crystal; space group; theory; result
Pu2PaNa3Te6; C2/m; r2SCAN+rVV10; "nearest-neighbour Pa–Te distance 3.11 Å; nearest-neighbour Pu–Te distance 3.17 Å; nearest-neighbour Na–Te distance 3.21 Å"
BaLi2Cs2Br6; C2/m; r2SCAN+rVV10; "nearest-neighbour Li–Br distance 2.38 Å; nearest-neighbour Ba–Br distance 3.15 Å; nearest-neighbour Cs–Br distance 3.61 Å"
ZnRh4Fe3; Pmmm; DFT (r2SCAN); "nearest-neighbour Fe–Rh distance 2.55 Å; nearest-neighbour Rh–Zn distance 2.59 Å"
RuTlKCl6; C2; r2SCAN+rVV10; "nearest-neighbour Ru–Cl distance 2.33 Å; nearest-neighbour Tl–Cl distance 3.00 Å; nearest-neighbour K–Cl distance 3.07 Å"
AlMn2MgGe2; P4mm; DFT (r2SCAN); "nearest-neighbour Mn–Ge distance 2.56 Å; nearest-neighbour Mg–Ge distance 2.61 Å; nearest-neighbour Al–Ge distance 2.63 Å"
InPt4Sc3; R-3m; DFT (r2SCAN); "nearest-neighbour Sc–Pt distance 2.71 Å; nearest-neighbour Pt–In distance 2.89 Å"
Ca2Ag6Ga3; P-62m; DFT (r2SCAN); "nearest-neighbour Ag–Ga distance 2.56 Å; nearest-neighbour Ca–Ag distance 3.11 Å"
Sc2ZrCoCu2Al3; Amm2; DFT (r2SCAN); "nearest-neighbour Cu–Al distance 2.51 Å; nearest-neighbour Co–Al distance 2.53 Å; nearest-neighbour Zr–Co distance 2.62 Å; nearest-neighbour Sc–Co distance 2.66 Å"
Ba3CaNi; Pm-3m; DFT (r2SCAN); "nearest-neighbour Ba–Ni distance 3.10 Å; nearest-neighbour Ba–Ca distance 4.39 Å"
Zr3GaP; Cmcm; DFT (r2SCAN); "nearest-neighbour Zr–P distance 2.50 Å; nearest-neighbour Zr–Ga distance 2.80 Å"
MnCaRbBr5; C2/c; r2SCAN+U+rVV10; "nearest-neighbour Mn–Br distance 2.51 Å; nearest-neighbour Ca–Br distance 2.77 Å; nearest-neighbour Rb–Br distance 3.33 Å"
Cs2Am(AsO4)2; I41/amd; DFT (r2SCAN); "nearest-neighbour As–O distance 1.69 Å; nearest-neighbour Am–O distance 2.31 Å; nearest-neighbour Cs–O distance 2.98 Å"